First-principles data

compound  case  functional  remark  initial-state contribution to the O 1s binding energy shift from the average over O atoms in the defect-free film [eV]  defect-induced initial-state shift in the O 1s binding energy of the same atom [eV]
amorphous InGaZnO4 of low density (4.75 g/cm³)  O atom (bonded to 1 In and 2 Ga; 3.09 Å from the defect) at interstitial H (charge -1; as a hydroxyl; nearest metals Ga at 2.5 Å, Zn at 2.7 Å, In at 2.8 Å, In at 3.1 Å and In at 3.1 Å)  r2SCAN  not checked against measurements; a learned potential made the glass; metals trap two of the electrons, and in HSE06 such forms are almost never as stable as charge +1; includes a lasting rearrangement of the glass; without the cell's charged background, about 0.2 eV higher per unit of positive charge; with the core hole its sign may differ  -0.04  0.30